First-principles data

## CdAl4Sb2As2Se (Pm)
HSE06 results
hole mass (harmonic mean over directions): 0.265 m_e
median energy of the optical transitions: 4.674 eV

## HgZn2S3 (P3m1)
r2SCAN results
hole mass (harmonic mean over directions): 0.385 m_e

## BiSeBr (bismuth selenide bromide) (P3m1)
HLE17 results
hole mass (harmonic mean over directions): 1.463 m_e

## Ag2MgSSe3Si (Cm)
r2SCAN results
hole mass (harmonic mean over directions): 0.826 m_e

## Pb3S2Br2 (C2/m)
MS-PBEl results
hole mass (harmonic mean over directions): 0.368 m_e

## BiCsI6InRb (F-43m)
mBJ results
hole mass (harmonic mean over directions): 0.066 m_e

## S5Se3 (P1)
rev-vdW-DF2 results
remark: doubtful
hole mass (harmonic mean over directions): 0.322 m_e

## AgF4Sc (P21/c)
r²SCAN+D3(BJ) results
hole mass (harmonic mean over directions): 3.068 m_e

## H2INa (P21/m)
LDA results
remark: doubtful
hole mass (harmonic mean over directions): 1.229 m_e

## GaHgITe (P3m1), two-dimensional structure, 2 layers
r²SCAN+D3(BJ) results
hole mass (harmonic mean over directions): 3.265 m_e

## Ir2NP3 (P21)
N12 results
hole mass (harmonic mean over directions): 0.302 m_e
energy of mixing from IrN2 and IrP2 in the P21/c structure: 136.7 meV/atom

## SSeSnZn (R3m), two-dimensional structure, 2 layers
rev-vdW-DF2 results
hole mass (harmonic mean over directions): 1.822 m_e

## S2SnZn (P63mc), two-dimensional structure, 1 layer
rVV10 results
hole mass (harmonic mean over directions): 0.285 m_e

## BeHg3S3Te (R3m)
PBEsol results
hole mass (harmonic mean over directions): 0.851 m_e
shear modulus (Hill average): 20.14 GPa
Young's modulus (Hill average): 54.03 GPa
highest zone-centre vibration of the computed cell: 505.1 cm⁻¹
energy of mixing from BeHg3Te4 and BeHg3S4 in the P-43m structure: 21.07 meV/atom
Poisson's ratio (Hill average): 0.341

## BiLiSrTe3 (P21/m)
SOGGA results
hole mass (harmonic mean over directions): 0.552 m_e

## Br2F4GeNa2Sn (Pm)
HSE06 results
remark: doubtful
hole mass (harmonic mean over directions): 1.577 m_e